Simulation summary

cubic TiC (#225), Sn in solid solution, element-rich limits at μ_i = μ_i(pure element) or where a vacancy formation energy reaches zero, other compounds neglected
functional: RPBE on r2SCAN geometries
remark: the same calculation in r2SCAN missed its lab check
equilibrium activation energy of diffusion by C vacancies, from its most stable site (Ti-rich): 3.34 eV
equilibrium activation energy of diffusion by C vacancies, from its most stable site (C-rich): 4.85 eV